Computed values

We ran r2SCAN+rVV10 on HgIn4As4Se (R3m) and found that its root-mean-square displacement of Hg along one axis at 298 K is 0.187 angstrom, its root-mean-square displacement of In along one axis at 298 K is 0.121 angstrom, its root-mean-square displacement of As along one axis at 298 K is 0.114 angstrom and its root-mean-square displacement of Se along one axis at 298 K is 0.138 angstrom.